Computed values

| Crystal | Symmetry | Functional | Result |
|---|---|---|---|
| C16H12O3 | P2_1, No. 4 | r²SCAN+rVV10 | electron density-of-states effective mass 4.8 m0; effective density of states in the conduction band at 300 K 2.7e+20 per cm³; energy offset of the second conduction band from the first 0.03 eV; mh 7.6 m0; m*_DOS,h 4.9 m0; effective density of states in the valence band at 300 K 2.7e+20 per cm³ |
| Mo2CrLiO8 | P-1, No. 2 | r²SCAN+U | effective electron mass at 4° to the a direction 2.7 m0; electron effective mass in a direction tilted 6 degrees from the perpendicular to the ab plane 6.0 m0; electron effective mass m* along a direction tilted 3° from the reciprocal axis b* 27 m0 |
| La3CsF10 | Fm-3m, No. 225 | hybrid DFT (HSE06) | calculated direct band gap 8.92 eV; calculated band gap with SOC 8.87 eV |
| K3RbP2O7 | C222_1, No. 20 | r²SCAN shifted to the HSE06 gap | direct absorption edge (α = 1 μm⁻¹) 7.00 eV; calculated absorption onset relative to the band gap 1.06 eV; direct absorption edge (α = 10 μm⁻¹) 8.38 eV; α at 589 nm (direct transitions only) 0.00 per μm; ideal solar cell efficiency η (thickness L = 0.5 μm, direct absorption) 0.0 % |
| C8H12N2O4S2Zn | P2_1, No. 4 | r²SCAN + SOC | valence-band spin-splitting energy 1 meV; conduction-electron spin splitting 0.00 meV |
| PdCa2P3 | P2_1/c, No. 14 | DFT (r2SCAN) | Ca 3d projected DOS at the Fermi level (states/eV per Ca atom) 0.20; Pd 4d projected DOS at the Fermi level (states/eV per Pd atom) 0.31; P 3p projected DOS at the Fermi level (states/eV per P atom) 0.40 |
| Ba2Au6AlGe | Immm | DFT (r2SCAN) | enthalpy of formation -0.56 eV per atom |
| Pd3NiY4 | Pmm2, No. 25 | DFT (r2SCAN) | mean Bader effective charge QB of Y 1.61 e; mean Bader effective charge QB of Ni -1.47 e; mean Bader effective charge QB of Pd -1.66 e |